First-principles data

r2SCAN+SOC predicts that wurtzite indium(III) antimonide [P6₃mc] (optimized starting from the Cmc2_1 phase) has an energy difference ΔE with respect to the wurtzite phase of 0.00 meV atom⁻¹.

DFT-PBE gives mercuric telluride (HgTe) [F4̄3m] an energy difference ΔE with respect to the wurtzite phase of -8.64 meV atom⁻¹.